First-principles data

The (010) surface of ScPdAu4 (C2/m) (4.3 Å film) was studied in HSE12s, where its work function φ equals 5.0 eV.